Simulation summary

We ran r2SCAN+rVV10 on the neutral H_{i} defect in alpha-PbO2-type F2Mn (24-atom cell) and found that its net μ_spin per cell is 1 Bohr magnetons and its largest atomic spin magnetic moment is 4.414 Bohr magnetons.
We ran r2SCAN+rVV10 on the neutral v_{In} defect (site 1 of 3) in Ga2In3N5 [R3m] (30-atom cell) and found that its net μ_spin per cell is 3 Bohr magnetons and its largest atomic spin magnetic moment is 0.737 Bohr magnetons.
We ran PBEsol on the Cs_{K} defect in a sheet of Cl4KOOs (1 in 4) (remark: doubtful) and found that its net μ_spin per cell is 2.658 Bohr magnetons.
We ran r2SCAN+rVV10 on the Hg_{Ag} defect (5-fold site) in Ag2Mo2O7 [P-1] (1 in 8) (remark: doubtful) and found that its net μ_spin per cell is 1 Bohr magnetons.
We ran HLE16 on a neutral Y vacancy in MgY2HfO6 [P21/c] (40-atom cell) and found that its net μ_spin per cell is 3.001 Bohr magnetons and its largest atomic spin magnetic moment is 0.752 Bohr magnetons.
When the Ge_{Ga} defect (site 2 of 8) in Ga8S3Se5 [P3m1] (1 in 24) is calculated with Hartree-Fock (remark: doubtful), the net μ_spin per cell is 1 Bohr magnetons.
When a neutral O vacancy in KBa4Bi3O [I4/mcm] (36-atom cell) is calculated with r2SCAN+rVV10, the net μ_spin per cell is 0.000 Bohr magnetons and the largest atomic spin magnetic moment is 0.068 Bohr magnetons.
When Ge substituting for Bi in MnBi2S4 [I41/amd] (1 in 8) is calculated with LDA (remark: doubtful), the net μ_spin per cell is 0.002 Bohr magnetons and the largest atomic spin magnetic moment is 4.215 Bohr magnetons.
We ran r2SCAN+rVV10 on the neutral v_{N} defect (site 1 of 2) in C4CuK3N4 [R3c] (24-atom cell) and found that its net μ_spin per cell is 3 Bohr magnetons and its largest atomic spin magnetic moment is 1.654 Bohr magnetons.
When the S_{F} defect in cubic perovskite CsF3Sr (1 in 21) is calculated with PBEsol, the net μ_spin per cell is 1 Bohr magnetons.
When the neutral v_{Zn} defect in O4TiZn2 [Fd-3m] (28-atom cell) is calculated with PBEsol (remark: doubtful: the moment doesn't fit the electron count, so bands are partly filled on this k-mesh), the net μ_spin per cell is 1.833 Bohr magnetons and the largest atomic spin magnetic moment is 0.112 Bohr magnetons.
When Na substituting for In in corundum-type In2O3 [R-3c] (1 in 16) is calculated with r2SCAN, the net μ_spin per cell is 2 Bohr magnetons and the largest atomic spin magnetic moment is 0.282 Bohr magnetons.
When the Pb_{Sc} defect (site 1 of 2) in InO6Sc3 [R-3] (1 in 12) is calculated with TASK, the net μ_spin per cell is 1 Bohr magnetons and the largest atomic spin magnetic moment is 0.284 Bohr magnetons.
When the Pt_{Ag} defect in AgGeO5Ta [C2/c] (1 in 4) is calculated with r2SCAN, the net μ_spin per cell is 1 Bohr magnetons and the largest atomic spin magnetic moment is 0.679 Bohr magnetons.
When a neutral F vacancy (5-fold site) in Rb3NaBe2F8 [P-3m1] (28-atom cell) is calculated with PBEsol, the net μ_spin per cell is 1 Bohr magnetons and the largest atomic spin magnetic moment is 0.044 Bohr magnetons.
When the neutral K_{i} defect in I6KPb2Rb [R3] (30-atom cell) is calculated with r2SCAN (remark: doubtful), the net μ_spin per cell is 0.333 Bohr magnetons and the largest atomic spin magnetic moment is 0.039 Bohr magnetons.
We ran HSE06 on Sn substituting for Ni in InNiO3 [R3c] (1 in 8) (remark: doubtful) and found that its net μ_spin per cell is 8 Bohr magnetons.
We ran rev-vdW-DF2 on the Sb_{Se} defect (site 4 of 7) in HfSSe7Sn3 [P3m1] (1 in 21) (remark: doubtful: the moment doesn't fit the electron count, so bands are partly filled on this k-mesh) and found that its net μ_spin per cell is 0.738 Bohr magnetons and its largest atomic spin magnetic moment is 0.110 Bohr magnetons.
We ran r2SCAN+D3(BJ) on the Se_{Br} defect (site 1 of 2) in Br6CaGeNa2 [R3] (1 in 18) and found that its net μ_spin per cell is 1 Bohr magnetons and its largest atomic spin magnetic moment is 0.236 Bohr magnetons.
We ran r2SCAN+D3(BJ) on the Si_{P} defect in CuH4O4P2 [P21/c] (12.5% Si) and found that its net μ_spin per cell is 3 Bohr magnetons and its largest atomic spin magnetic moment is 0.743 Bohr magnetons.
When the Cu_{Mo} defect in molybdenite (MoS2) [P63/mmc] (25% Cu) is calculated with HSE06+D3(BJ) (remark: doubtful), the net μ_spin per cell is 0.200 Bohr magnetons and the largest atomic spin magnetic moment is 0.053 Bohr magnetons.
We ran r2SCAN on the neutral v_{P} defect (site 2 of 6) in Al6AsGaP6 [R3m] (42-atom cell) (remark: doubtful: the moment doesn't fit the electron count, so bands are partly filled on this k-mesh) and found that its net μ_spin per cell is 0.875 Bohr magnetons and its largest atomic spin magnetic moment is 0.096 Bohr magnetons.
When the neutral v_{Zn} defect (site 2 of 2) in HgMgS3Zn [P3m1] (48-atom cell) is calculated with LDA (remark: doubtful: the moment doesn't fit the electron count, so bands are partly filled on this k-mesh), the net μ_spin per cell is 0.983 Bohr magnetons and the largest atomic spin magnetic moment is 0.154 Bohr magnetons.
When the Sb_{Se} defect in GaPSe4 [P-42c] (1 in 32) is calculated with LDA, the net μ_spin per cell is 1 Bohr magnetons and the largest atomic spin magnetic moment is 0.127 Bohr magnetons.
When the P_{O} defect (next to 2 Mg and 4 Zn) in Mg2O3Zn [I4/mmm] (1 in 15) is calculated with PBEsol0 (remark: doubtful), the net μ_spin per cell is 0.000 Bohr magnetons and the largest atomic spin magnetic moment is 0.001 Bohr magnetons.
When the Mo_{Sc} defect (site 1 of 2) in S3Sc2 [Fddd] (1 in 16) is calculated with r2SCAN+D3(BJ), the net μ_spin per cell is 3 Bohr magnetons and the largest atomic spin magnetic moment is 2.072 Bohr magnetons.
We ran BLYP on the Co_{W} defect in tetragonal O3W [P4/ncc] (1 in 8) and found that its net μ_spin per cell is 3 Bohr magnetons and its largest atomic spin magnetic moment is 1.074 Bohr magnetons.
We ran DD-r2SCANH on the neutral I_{i} defect in CaCsI3 [R-3c] (30-atom cell) and found that its net μ_spin per cell is 1 Bohr magnetons.
When the neutral v_{F} defect in Cs2F6FeRb [Fm-3m] (30-atom cell) is calculated with r2SCAN+rVV10, the net μ_spin per cell is 14 Bohr magnetons.
When the Sn_{Fe} defect in epsilon-FeSi (12.5% Sn) is calculated with r2SCAN, the net μ_spin per cell is 2.078 Bohr magnetons and the largest atomic spin magnetic moment is 0.497 Bohr magnetons.
When the F_{O} defect in CoMgO3 [R-3] (1 in 24) is calculated with vdW-DF-C09, the net μ_spin per cell is 7 Bohr magnetons and the largest atomic spin magnetic moment is 0.712 Bohr magnetons.
We ran mTASK on Cl substituting for O (next to 3 Ca and 3 Cd) in Ca2CdO3 [P-3m1] (1 in 12) (remark: doubtful: the moment doesn't fit the electron count, so bands are partly filled on this k-mesh) and found that its net μ_spin per cell is 0.778 Bohr magnetons and its largest atomic spin magnetic moment is 0.092 Bohr magnetons.